DFT results

* purple plague (AuAl2) (No. 225), -0.75% [001] uniaxial strain: PBEsol wavenumber of the lowest-lying optical phonon at the Brillouin zone centre (negative if imaginary) 229.0 cm-1
* rhombohedral BaTiO3 (No. 160), +1.5% isotropic strain within the (0001) plane: LDA ⟨ε∞⟩ 5.421, n∞ (orientational average) 2.328, birefringence Δn (ne − no) -0.176; vs experimental value: BaTiO3 (phase not stated): size of the birefringence = 0.056 (single crystal, at 546 nm, flux-grown, ferroelectric phase); unstrained BaTiO3 (P4mm): electronic permittivity = 5.4, refractive index = 2.4 (average index)